Simulation summary

Crystal; Symmetry; Method; Magnetic moment [μB per atom]
α-tin monoxide; -; r2SCAN0; 0.00
Zr2AsTe; R3m; DFT (r2SCAN); 0.00